First-principles data

[r2SCAN] orthorhombic Sr6SiGeO2 (space group Pmn2_1): average bond length from Ge to its 8 closest atoms = 3.380 angstrom
[PBEsol] orthorhombic Li6Be3SiGe2 (space group Imm2): average bond length from Ge to its 8 closest atoms = 2.513 angstrom